| crystal | space group | system | theory | remark | specific surface energy [J m⁻²] |
|---|---|---|---|---|---|
| Zr3InC(1 0 0) | C2/m | 9.7 Å thick film | SG4 | doubtful: it includes the strain energy of another functional's geometry | 1.87 |
| Rh2In2Sn(1 0 0) | P4/mbm | 7.1 Å thick film | PBEsol | - | 1.37 |
| MoPt2(1 0 0) | Immm | 9.6 Å thick film | rev-vdW-DF2 | doubtful: it includes the strain energy of another functional's geometry | 2.68 |
| rhombohedral Ni3S2(0001) | - | 4.7 Å thick film | r2SCAN+rVV10 | doubtful: it includes the strain energy of another functional's geometry | 1.67 |
| MoPt2Cu(1 1 0) | P4/mmm | 5.8 Å thick film | r2SCAN+SOC | doubtful: it includes the strain energy of another functional's geometry | 2.48 |
| perovskite InCrO3(0 0 1) | - | 10.3 Å thick film | MACE-MPA-0 (machine-learned potential) | not the ground state | 1.44 |
| Ru2IrCo(11-20) | P-6m2 | 5.3 Å thick film | SevenNet-l3i5 (machine-learned potential) | - | 2.96 |
| CaZnP(0 0 1) | C2/m | 12.5 Å thick film | HSE06 | doubtful: it includes the strain energy of another functional's geometry | 0.52 |
| CaMnNiP2(1 0 0) | I-4m2 | 5.7 Å thick film | HSE06 | doubtful: it includes the strain energy of another functional's geometry | 0.70 |
| KNaTeBr6(11-20) | P312 | 7.3 Å thick film | PBEsol | - | 0.15 |
| NiAgCu5(11-20) | R3m | 6.5 Å thick film | r2SCAN | - | 1.56 |
| Zn2ZrGe2(1 0 0) | Cmcm | 7.6 Å thick film | r2SCAN+D3(BJ)-ATM | - | 1.47 |
| Sc3Ir2In3(10-10) | P-62m | 6.4 Å thick film | HSE06 | doubtful: it includes the strain energy of another functional's geometry | 1.63 |
| Mg3Y3IrPt2 | P-62m | (10-10) surface, 6.3 Å film | r2SCAN+D3(BJ) | - | 1.50 |
| MnCo3(1 0 0) | I4/mmm | 8.6 Å thick film | MEAM (force field) | - | 1.97 |
| CsNaPH(11-20) | P3m1 | 15.2 Å thick film | PBEsol | - | 0.35 |